Calculated properties

Ga4NP2As (space group Cm, no. 8); MACE-MPA-0 (machine-learned potential); minimum optical phonon frequency ω_min at the Γ point (imaginary modes negative): 77.55 1/cm
HfAg (space group P21/m, no. 11); PBEsol (remark: doubtful: it relaxed to a cell whose proportions differ from the given one's by over 8%); minimum optical phonon frequency ω_min at the Γ point (imaginary modes negative): 64.64 1/cm
Nb3VSe10 (space group Pm, no. 6); rVV10; minimum optical phonon frequency ω_min at the Γ point (imaginary modes negative): 31.82 1/cm
Li2O (space group Fm-3m); rigid-ion Morse (force field); minimum optical phonon frequency ω_min at the Γ point (imaginary modes negative): 487.4 1/cm
KLaSe2 (space group R-3m); PET-OMat-S (machine-learned potential); minimum optical phonon frequency ω_min at the Γ point (imaginary modes negative): 84.96 1/cm
Li2PdF3Cl (space group Amm2, no. 38); PBEsol; minimum optical phonon frequency ω_min at the Γ point (imaginary modes negative): -93.23 1/cm
InGa3N3As (space group Cm), +1% biaxial strain in the (010) plane; PBEsol; minimum optical phonon frequency ω_min at the Γ point (imaginary modes negative): 70.41 1/cm
Na2SiTeO6 (space group R3, no. 146); r2SCAN; minimum optical phonon frequency ω_min at the Γ point (imaginary modes negative): 194.1 1/cm; average ε∞: 2.975; static refractive index n(0) averaged over directions: 1.725; optical birefringence (extraordinary minus ordinary): -0.190
MgSn5 (space group P-62m, no. 189), +1.5% uniaxial strain along [0001]; PBEsol; minimum optical phonon frequency ω_min at the Γ point (imaginary modes negative): 21.62 1/cm
Pt3Ag2Cu (space group P-3m1, no. 164), +2% uniaxial strain along [11-20], other dimensions held; PET-MAD-S 1.6 (machine-learned potential); minimum optical phonon frequency ω_min at the Γ point (imaginary modes negative): 28.94 1/cm
1T-VTe2 (space group P-3m1), -1.5% biaxial strain in the (0001) plane; r2SCAN+D3(BJ); minimum optical phonon frequency ω_min at the Γ point (imaginary modes negative): 69.02 1/cm
MoSi2-type HfPd2; PET-OMAD-S (machine-learned potential); minimum optical phonon frequency ω_min at the Γ point (imaginary modes negative): 130.8 1/cm
BaIr2Ru (space group R3m), on the lattice of BaIr2Ni; MACE-MPA-0 (machine-learned potential); minimum optical phonon frequency ω_min at the Γ point (imaginary modes negative): 32.33 1/cm
TaMoRu4Rh2 (space group P4/mmm, no. 123); PET-OMat-S (machine-learned potential); minimum optical phonon frequency ω_min at the Γ point (imaginary modes negative): 111.8 1/cm
Zn5Se4Te (space group I-4m2, no. 119), +2% biaxial strain in the (100) plane; Stillinger-Weber (force field); minimum optical phonon frequency ω_min at the Γ point (imaginary modes negative): 55.98 1/cm
Pb2CdS3 (space group Immm, no. 71); PBEsol; minimum optical phonon frequency ω_min at the Γ point (imaginary modes negative): 23.91 1/cm
MoB3 (space group R-3m, no. 166); PBEsol; minimum optical phonon frequency ω_min at the Γ point (imaginary modes negative): 255.9 1/cm
W2RuPt (space group P4/mmm); PET-MAD-S 1.6 (machine-learned potential); minimum optical phonon frequency ω_min at the Γ point (imaginary modes negative): 97.40 1/cm
Zn3Hg2Te5 (space group R3m, no. 160); PET-MAD-S 1.6 (machine-learned potential); minimum optical phonon frequency ω_min at the Γ point (imaginary modes negative): 19.23 1/cm
CsPtO6I (space group P312, no. 149); PBEsol; minimum optical phonon frequency ω_min at the Γ point (imaginary modes negative): 50.48 1/cm; average ε∞: 4.168; static refractive index n(0) averaged over directions: 2.042; optical birefringence (extraordinary minus ordinary): -0.553
Au2GeSe2Te (space group Imm2, no. 44); PET-OMAD-S (machine-learned potential); minimum optical phonon frequency ω_min at the Γ point (imaginary modes negative): 10.78 1/cm
CuCdZnO3 (space group P-3m1, no. 164); r2SCAN; minimum optical phonon frequency ω_min at the Γ point (imaginary modes negative): -439.6 1/cm
LaInO3 (space group P63/mmc, no. 194), -1% uniaxial strain along [11-20]; r2SCAN; minimum optical phonon frequency ω_min at the Γ point (imaginary modes negative): 70.16 1/cm; average ε∞: 4.176; static refractive index n(0) averaged over directions: 2.044
Pt3S2Se4 (space group P-3m1, no. 164); rev-vdW-DF2; minimum optical phonon frequency ω_min at the Γ point (imaginary modes negative): 28.80 1/cm